Calculated properties

| compound | case | theory | remark | parent-crystal ΔE vs. bulk monoclinic (P21/c) [meV per cation] |
|---|---|---|---|---|
| unsupported 6-cation-layer HfO2 (110) slab cleaved from the tetragonal P42/nmc phase | nitrogen incorporated at both surfaces, 1 × (2 N replacing 3 O) per side in each 26 Å² surface cell, axes of the 3.6 × 3.6 × 5.2 Å cell | LDA on r2SCAN+rVV10 geometries | not checked against measurements | 114.6 |